Computed values

## trigonal Zr3Si5C8 [#156]
PET-OMat-S (machine-learned potential) results
lowest optical phonon at the zone centre (negative if imaginary): 32.67 cm⁻¹

## MgPbZn2Se2S2 [Cm]
PET-OMat-S+D3(BJ) (machine-learned potential) results
lowest optical phonon at the zone centre (negative if imaginary): 27.64 cm⁻¹

## Rh6PtCu [C2/m]
MACE-MPA-0 (machine-learned potential) results
lowest optical phonon at the zone centre (negative if imaginary): 110.3 cm⁻¹

## tetragonal intermetallic TaZnAl2 [#123]
HSE06 results
lowest optical phonon at the zone centre (negative if imaginary): 141.2 cm⁻¹